Simulation summary

compound; space group; functional; binding energy of chains [meV/Å]; binding energy of chains without the dispersion term [meV/Å]
VF₅; Pnma; r2SCAN+rVV10; 109; 33